Computed values

[PET-MAD-S 1.6 (machine-learned potential)] ordered ZrSe1.25S0.75 (#1): formation enthalpy = -1.57 eV atom⁻¹
[LDA] Cd4SSeTe2 (Pmm2): formation enthalpy = -0.46 eV atom⁻¹
[PBEsol] CuGaAl (#216): formation enthalpy = -0.15 eV atom⁻¹
[revPBE] ordered Hf0.75Zr0.25S2 (#164) (remark: doubtful: it includes the strain energy of another functional's geometry): formation enthalpy = -1.48 eV atom⁻¹